Crystal  Space group  Functional  Calculated band gap Eg [eV]
AgGaMgTe₃  Cm, monoclinic  DD-r²SCANH with spin-orbit coupling  1.2
AsP₄Y  P2₁/m, monoclinic  HSE06 hybrid DFT  0.8
RbPO3  Pnma  HSE06+D3  6.8
Al₈LiMn₂  Cm, monoclinic  r2SCAN meta-GGA  0.0